DFT results

bismuth at the Σ13 (431)[-111] symmetric tilt boundary of face-centered cubic Cu, replacing Cu at the most compressed boundary site, coverage of one solute atom per 0.98 nm² by r²SCAN (remark: this method missed its lab check) → solute binding energy relative to a substitutional site in bulk Cu, negative if bound -0.09 eV
Zn at the coherent Cu(111)–2 ML h-BN interface, solute on the most open Cu site, one per 0.66 nm², 1:1 cell match, 0° rotation, BN strain 0.7% and 0.7% by r2SCAN+rVV10 (remark: not checked against measurements; an idealized interface, with no sites tried inside the BN) → solute binding energy relative to a substitutional site in bulk Cu, negative if bound -0.19 eV
Re dopant at the coincident-lattice interphase boundary between Cu(111) and body-centred cubic Ta(110), one solute per 0.78 nm² of interface, lattice-matched at 14:10 surface cells with a 10.2° twist, mismatch strain of 3.1% and -2.7% taken up by Ta by GGA-PBEsol (remark: not checked against measurements; an idealized interface, with no sites tried inside the Ta) → ΔE_seg for the most stable segregation site, bulk Cu substitutional reference (negative = attractive) -1.39 eV
Al at the coincidence interface of Cu(111) with W(110), substituting for Cu 3.1 Å from the interface plane, one solute atom per 1.11 nm², matched at 10:8 surface cells, rotated by 5.3°, W strained by -0.3% and -2.3% by r²SCAN (remark: not checked against measurements; an idealized interface, with no sites tried inside the W) → solute binding energy relative to a substitutional site in bulk Cu, negative if bound -0.08 eV